Simulation summary

r²SCAN+rVV10 predicts that the etch step SF6(g) → 6 F (each on 3 Ti) + S (on 3 Ti) (SF6 breaking its S-F bond) on TiN(111)-Ti termination, bare (surface unit cell of 0.93 nm²) (remark: its electronic state is in doubt; r2SCAN+rVV10's magnetism here may be an artefact) has a ΔZPE of adsorption before reaction of -0.02 eV. r²SCAN+rVV10 gives the etch step HCl(g) → Cl (on 1 Zr) + H (on 1 O) (HCl splitting its H-Cl bond, starting over Zr and O) on fluorinated monoclinic ZrO2(001), with 7.5 bridging F per nm² (1.07 nm² supercell) a ΔZPE for reactant adsorption of 0.05 eV and a ΔE_ZPE for forming the product from the separated reactants of 0.14 eV. r²SCAN+rVV10 gives the reaction Al(CH3)3(g) → Al(CH3)2* + CH3* (dissociative adsorption; Al(CH3)2 goes to the P atom and CH3 to the In atom) at two top atoms that face each other across a trough (bare In and bare P) on clean InP(110) (1.47 nm² cell) a zero-point correction to the adsorption energy of the unreacted molecule of 0.02 eV. r²SCAN+rVV10 gives the etch step HBr(g) → Br (on 1 Ti) + H (on 1 O), with the surface's Ti-F formed (HBr splitting its H-Br bond, starting over Ti and O) on anatase TiO2(001) fluorinated with 4.7 terminal F nm⁻² (surface unit cell of 1.28 nm²) a ΔZPE of adsorption before reaction of 0.03 eV and a reaction ZPE change, ΔZPE_rxn (product minus separated reactants) of 0.12 eV.